Calculations on Al_i in amorphous GeSe2 (mean over cells' lowest sites) with DD-PBE0 on r2SCAN geometries (remark: not checked against measurements; a learned potential made the glass; the guest binds to a flaw of the glass in some cells; a charge between them is left out, as it didn't stay on the guest; inside a band) yield a (3+/+) level relative to the valence band maximum of -0.04 eV.
With r2SCAN with a full core hole, we obtain for an O atom (neighbours Zn at 1.91 Å (which has 4 O), Zn at 1.93 Å (4 O), In at 2.02 Å (5 O)) in amorphous indium-zinc oxide (1:5 In:Zn) (defect-free, quenched sample 6, 1 eV broadening, energy scale calibrated to ZnO's measured peak) (remark: not checked against measurements; a learned potential made the glass) an O K-edge σ_abs at peak 1 of 4 of 0.75 Mb, a σ_peak (O K-edge, 2nd of 4 peaks) of 0.77 Mb, an absolute height of the 3rd of 4 oxygen K-edge absorption peaks of 0.68 Mb and a peak absorption cross section σ_peak at the oxygen K edge (4th peak out of 4) of 0.42 Mb.
Calculations on Mg on Al's site next to interstitial H in wurtzite AlN in P63mc (charge -1, spin 1/2, about Cs symmetry, nucleus: N with 3 Al at 1.84 to 1.87 Å, 1 Mg at 2.04 Å and 1 H at 2.07 Å, 2.07 Å from the atom with the most spin, mean of 2 alike) with HSE06 (remark: this charge is never the stable one) yield an isotropic hyperfine parameter A_iso of ¹⁴N of 19.7 MHz, a dipolar hyperfine coupling T of ¹⁴N (A∥ = A_iso + 2T) of 4.92 MHz, a ¹⁴N nuclear quadrupole coupling constant of -0.70 MHz, an asymmetry of the EFG tensor of 0.65, a net spin within the atom's Voronoi cell of 0.091 electrons and a net s-electron spin within the atom's projector augmented-wave sphere of 0.008 electrons.
Calculations on the band of the antisymmetric N-C stretch of CH3 bonded to N (3 modes per cell) at the reacting site after the step S-H* + Hf(NMe2)4 → S-Hf(NMe2)3* + HNMe2 on (SH + H)/Ge(100)-(2×1) with one pair on every dimer and all pairs oriented alike along the row (1.3 nm² cell) with r2SCAN+rVV10 (remark: the product may have lower forms) yield a mean bond length ⟨r⟩ of the stretching bonds of 1.448 Å and a Cartesian interatomic force constant along the bond of 20.6 eV/Å².
Calculations on gaseous Sc(OH)3 (name: trihydroxoscandium) with binary-encounter-Bethe (BEB) theory on G0W0 levels//ωB97X-D3(BJ) (remark: not checked against measurements) yield a σ_ion (total, electron impact, 100 eV) of 10.2 Å², a σ_ion (total, electron impact, 200 eV) of 8.61 Å², a σ_ion (total, electron impact, 500 eV) of 5.33 Å² and a σ_ion (total, electron impact, 1000 eV) of 3.30 Å².
With CCSD(T)//ωB97X-D3(BJ), we obtain for the gas-phase dissociative electron attachment e⁻ + Ru(allyl)Br(CO) → RuBr(CO) + allyl⁻ (remark: not checked against measurements; some of this molecule's thresholds have a large triples correction; a ground state's spin is unsure) a thermochemical reaction threshold ΔE(0 K) of 3.03 eV.
With PBE0-D3(BJ) on r2SCAN+rVV10 geometries, we obtain for one N2 molecule in Ga2O3 glass (at one cell's bottleneck, centred 1.81 Å from the nearest atom of the undisturbed glass, closest contact N to O 2.26 Å) (remark: not checked against measurements; a learned potential made the glass; bonds of the glass change; for the intact gas, which may also react with the glass; the barrier is only a lower bound for its path) a permeation activation energy EP (maximum along the most favorable pathway through the glass, measured from the free gas) of 3.62 eV and a migration energy Em (deepest site to the peak of the lowest-barrier path across the glass) of 2.69 eV.
Calculations on the reaction NH2* → NH2(g) (desorption of a radical) at a surface C atom on otherwise H-covered diamond(111) (a neighbouring C bears H, 0.88 nm² cell) with ωB97M-V//r2SCAN+rVV10 (remark: not checked against measurements) yield a desorption energy of 4.03 eV.
Calculations on solid Ba(thd)2(thf)4 (molecular crystal, space group C2/c, 2 formula units per primitive cell) with PBE0-D4//rev-vdW-DF2 (remark: the same calculation in rev-vdW-DF2 missed its lab check on differences between like compounds) yield a sublimation energy at 0 K without ZPE of 158.7 kJ mol⁻¹, an enthalpy of sublimation at 298 K, estimated as the static sublimation energy minus 2RT of 153.8 kJ mol⁻¹ and a dispersion component (D4) of the static energy of sublimation of 186.7 kJ mol⁻¹.
With PBEsol on r2SCAN geometries, we obtain for vanadium at the Ni position in Ni3Si in Pm-3m, #221 (remark: not checked against measurements) a V impurity formation energy, referenced to bulk V and bulk Ni of 0.68 eV.
Calculations on cleavage of SiH2I2* into SiH2I* and I* on CoSi(100) with Co/Si termination and 5.1 preadsorbed I per nm² (1.17 nm² cell) with optB88-vdW//rev-vdW-DF2 (remark: the same calculation in rev-vdW-DF2 missed its lab check on clean surfaces' barriers; the layer rearranges into a higher form than its reference, and a lower one may exist; the search may have missed a lower arrangement of the layer; only an estimate, as no saddle converged; it binds differently on the clean surface) yield a transition-state destabilization relative to the clean surface, both energies referenced to the gas (positive = less stable) of 3.27 eV.
Calculations on a surface N atom (bonded to 3 Si; 2.0 Å below the adsorbate-free surface's top heavy atom) beside reacted BCl3 (split into BCl2 (on N) and Cl (on Si)) on clean β-Si3N4(10-10) surface (coverage 0.76 per nm²) with PBEsol ΔSCF on r2SCAN+rVV10 geometries (remark: its lab check passed, but had no case like this; other products may be lower) yield a N 1s binding energy (referenced to the vacuum level of the adsorbate-free surface, calibrated to one measured line) of 403.62 eV and a N 1s relative binding energy (substrate line set to zero) of -0.04 eV.
Calculations on the band of the C-H stretch of CH2 bonded to three Mo (the lower in wavenumber of 2 such; one mode per cell) at the reacting site after the step Me* → CH2* + H* (earlier: Me is adsorbed alone) on pristine Mo(110) (1.1 nm² cell) with rev-vdW-DF2 (remark: the product may have lower forms) yield a mean bond length ⟨r⟩ of the stretching bonds of 1.159 Å.
With r2SCAN, we obtain for an O atom (bonded to 3 In and 1 Ga; 2.81 Å from the defect) at an O vacancy holding one H (charge +1; as H on metal; the missing O was bonded to 4 In; nearest metals In at 2.1 Å, In at 2.2 Å, In at 2.6 Å, In at 2.6 Å and In at 3.7 Å) in amorphous multicomponent oxide with In, Ga and Zn cations in a mole ratio of 3:1:1 (remark: such values missed their lab check; a learned potential made the glass) an electric quadrupole coupling constant C_Q of the O-17 nucleus of -2.89 MHz and an asymmetry ηQ of the quadrupole coupling tensor of 0.44.
With r2SCAN with a full core hole, we obtain for the O atom (of those within 4 Å) whose 1s level changes most at an O vacancy (charge +2) in amorphous multicomponent oxide with In, Ga and Zn cations in a mole ratio of 2:3:1 (remark: such values missed their lab check; a learned potential made the glass; some sites include a lasting rearrangement of the glass) a shift in the centre of gravity of the O K-edge absorption with respect to the same atom in the absence of the defect, mean across 36 sites of -0.16 eV, a change in centroid energy of an atom's O K-edge absorption on introducing the defect, lowest of 36 sites of -1.11 eV, a first-moment (centroid) shift ΔE of the O K-edge absorption versus the same atom in the defect-free host, highest of 36 sites of 0.30 eV, a site-to-site variation in the centroid shift of the oxygen K-edge absorption spectrum (1σ, 36 sites) of 0.29 eV, an O K-edge absorption centroid shift relative to the same atom without the defect, averaged over the 8 sites coordinated by 2 In and 1 Ga of -0.04 eV and an average defect-induced shift in the spectral centroid of the O K edge, same atom with and without the defect, for the 5 absorbing sites bonded to 2 In, 1 Ga and 1 Zn of -0.44 eV.
Calculations on an F atom (bonded to Ti of the surface; one of 2 alike) of reacted XeF2 (split into Xe (with no bond to the surface) and 2 × F (on Ti)) on hydroxylated (001) surface of anatase TiO2 with 4.7 terminal OH groups per nm² (coverage 0.78 per nm²) with r2SCAN+rVV10 (remark: the real surface's full reconstruction is left out; other products may be lower) yield a d(F–Ti_surf) of 1.77 Å and a vertical distance above the highest heavy atom of the adsorbate-free surface of 0.3 Å.
With r2SCAN+rVV10//rev-vdW-DF2, we obtain for the reaction HCl* → Cl* + H* on Ru/Si-terminated CsCl-type RuSi(110) precovered with 6.2 P per nm² (0.97 nm² cell) (remark: not checked against measurements; the surface itself rearranges) a reaction energy E_rxn, non-interacting separate adsorbates of -0.41 eV.
Calculations on Bi at the Y position in bixbyite Y2O3 (on the Y site with 6 O neighbours at a mean 2.28 Å, net spin 1 μB at charge -1 and 0 μB at charge -2, in a metastable form at charge -2) with DD-r2SCAN (remark: one charge is never the lowest (negative U); such values missed their lab check) yield a ΔE_rel at q = -1, initial geometry q = -2 of 1.29 eV, a Huang–Rhys factor S for relaxation in charge state -1 from the geometry of charge state -2 of 76, an effective mode energy in charge state -1, one-dimensional -1/-2 configuration coordinate of 14 meV, a ΔE_rel at q = -2, initial geometry q = -1 of 1.36 eV, a Huang–Rhys factor S for relaxation in charge state -2 from the geometry of charge state -1 of 71 and an effective mode energy in charge state -2, one-dimensional -1/-2 configuration coordinate of 16 meV.
Calculations on CH4 on bare (11-20)-oriented 4H-SiC (coverage 0.93 per nm², intact) with rev-vdW-DF2//r2SCAN+rVV10 (remark: the same calculation in r2SCAN+rVV10 missed its lab check) yield a ΔE_ads (negative means binding) of -0.18 eV.
With HSE06 on r2SCAN geometries, we obtain for an O atom (bonded to 3 In and 1 Ga at 1.87 to 2.34 Å) in amorphous multicomponent oxide with In, Ga and Zn cations in a mole ratio of 10:1:1 (defect-free, quenched sample 7) (remark: such values missed their lab check; a learned potential made the glass) an electric quadrupole coupling constant C_Q of the O-17 nucleus of -2.79 MHz.
Calculations on O2 on GaN(0001) carrying Cl at a 3:4 ratio to the top Ga atoms (coverage 0.95 per nm², intact) with RPBE-D3//r2SCAN+rVV10 (remark: not checked against measurements; the slab has an unscreened polarization field) yield a ΔE_ads (negative means binding) of -0.08 eV.
Calculations on the reaction Si-Si + H2 → Si-H + H-Si of one molecule with one Si-Si bond in silicon-rich hydrogenated amorphous silicon nitride (SiN:H) with 13% H (modelled as Si52N56H16) (at one 2.26 Å bond picked for a low transition state, with the attacked Si bonded to 3 N and 1 Si, and the leaving Si to 3 N and 1 Si at angles of 96°, 109° and 122° to the bond) with r2SCAN+rVV10 (remark: this method missed its lab check on reaction energies; the glass is a bond-switching model) yield an E(product) − E(empty glass) − E(free molecule) of -0.18 eV.
Calculations on Si at the Ga position in CuAu-I ordered In0.5Ga0.5As in P-4m2, #115 (In and Ga in alternate (001) planes (the real alloy is mostly random), charge +1, D2d symmetry, local vibrational mode: the highest of 2, 2-fold degenerate) with RPBE at r2SCAN's lattice yield a harmonic vibrational frequency (64-site supercell, single k-point) of 360 cm-1.
Calculations on the band of the rock of CH3 bonded to Al (mixed with the motion of the slab's own bonds; antisymmetric Al-O stretch of O bonded to two Al and C; the lower in wavenumber of 2 such; 6 modes per cell) at the reacting site after the step O-SiMe3* + [AlMe2(OiPr)]2 → O-Al2Me3(OiPr)2* + SiMe4 (earlier: SiMe3(NMe2) binds at O-H and loses NMe2 as HNMe2) on hydroxylated α-cristobalite SiO2(101) (single silanols, 4.9 OH/nm²) (1.6 nm² cell) with r2SCAN+rVV10 (remark: such values missed their lab check in r2SCAN+rVV10; the product may have lower forms; less sure, as it couples to atoms that were held) yield a lower end of the band's harmonic frequency range of 600 cm-1, a maximum harmonic wavenumber among the band's modes of 666 cm-1, a harmonic vibrational frequency for an electric field normal to the surface of 612 cm-1 and a harmonic vibrational frequency (E ∥ surface) of 656 cm-1.
Calculations on a H–Ta defect pair (H_i–Ta_Hf) in ordered Hf0.5Zr0.5O2 in Pc, #7 (polar orthorhombic phase, Hf and Zr in alternate (001) planes, charge -1, C1 symmetry, local vibrational mode: the 3rd highest of 3) with r2SCAN yield a mode kinetic energy fraction on the defect H of 0.90 and a fraction of the mode's kinetic energy on one O atom 2.17 Å from the defect H atom of 0.04.
Calculations on a C atom (bonded to 1 C at 1.64 Å and 3 Si at 1.91 to 1.94 Å; 1.5 Å from the defect's centre; 1.3 Å into the 4H-SiC from the interface at the Si face (0001) of 4H-SiC) at a regular C-C bond with added NH (charge 0; 0.1 Å into the 4H-SiC from the interface at the Si face (0001) of 4H-SiC) in a stack of SiO2 on the polar planes of SiC (4H polytype, model 4) with r2SCAN ΔSCF on HSE06 geometries (remark: atoms' shifts narrowly missed their lab check; one small model of the interface; a bond of the stack has broken; the named bond stays whole, and another breaks) yield a C 1s core-level shift relative to the mean binding energy inside defect-free 4H-SiC of 0.63 eV.
Calculations on an O atom (bonded to 3 Ga at 1.84 to 1.92 Å) in amorphous indium-gallium oxide (1:2 In:Ga) (defect-free, quenched sample 5) with r2SCAN (remark: such values missed their lab check; a learned potential made the glass) yield an electric quadrupole coupling constant C_Q of the O-17 nucleus of -3.54 MHz and an asymmetry ηQ of the quadrupole coupling tensor of 0.68.
Calculations on an O atom (bonded to O, and to 2 Ga of the surface) of intact adsorbed O3 on pristine GaAs(110) (coverage 0.74 per nm²) with HSE06 ΔSCF on r2SCAN+rVV10 geometries (remark: not checked against measurements; at best metastable, as a reacted form is lower; a bond of the surface opens; less sure, as electrons probably drifted into a level that the hole pulls down) yield an O 1s BE shift (reference: O attached to O in O3 vapor) of -4.93 eV.
Calculations on a Zn atom (bonded to 4 O; 2.52 Å from the defect) at interstitial H (charge -1; as a hydroxyl; nearest metals Zn at 2.5 Å, Ga at 2.6 Å, Ga at 2.6 Å, Zn at 2.7 Å and Zn at 2.9 Å) in amorphous gallium-zinc oxide (1:1 Ga:Zn) with LAK on r2SCAN geometries (remark: such values missed their lab check; a learned potential made the glass; metals trap two of the electrons) yield a nuclear quadrupole coupling constant C_Q of ⁶⁷Zn of 18.7 MHz.
Calculations on V_Si near the interface of Si0.5Ge0.5 grown pseudomorphically on Si(001) (7.5 Å into the Si from interface 1, at a site bonded to 4 Si) with r2SCAN (remark: one site in one model; the same calculation in HSE06 missed its lab check) yield a trap energy ET − EV for the 0/-1 transition, with respect to the Si0.5Ge0.5 valence band of 0.05 eV and a trap energy ET − EV for the -1/-2 transition, with respect to the Si0.5Ge0.5 valence band of 0.17 eV.
Calculations on a free-standing Hf0.5Zr0.5O2 slab (parent phase: monoclinic P21/c, orientation: (-111), cation layers: 6) (Hf and Zr in alternate planes, bare, doped with 1 Mg for Hf and 1 O vacancy per 44 Å² cell, dopants in the outermost cation layer) with r2SCAN+rVV10 (remark: not checked against measurements) yield a mean change on doping in the bond vectors of cation layer 1, counted from the face near the dopants of 0.44 Å, a mean change on doping in the bond vectors of cation layer 2, counted from the face near the dopants of 0.09 Å, a mean change on doping in the bond vectors of cation layer 3, counted from the face near the dopants of 0.04 Å, a mean change on doping in the bond vectors of cation layer 4, counted from the face near the dopants of 0.02 Å, a mean change on doping in the bond vectors of cation layer 5, counted from the face near the dopants of 0.01 Å and a mean change on doping in the bond vectors of cation layer 6, counted from the face near the dopants of 0.01 Å.
With r2SCAN, we obtain for Ta at the Ru(0001)/N-terminated wurtzite AlN(000-1) coincidence interface (one solute atom per 0.76 nm², matched at 4:3 surface cells, rotated by 30°, AlN strained by 0.5% and 0.5%) (remark: not checked against measurements; an idealized interface, with no sites tried inside the AlN) an E_seg^FS, solute from a bulk substitutional site in Ru to the Ru fracture surface (negative = binding) of -0.39 eV.